Computed values

When tetragonal Ba3GaO5(2 1 1) surface (space group I4/mcm, #140) is calculated with r2SCAN (remark: perhaps lowered by a distortion), the surface formation energy is 0.58 J/m^2.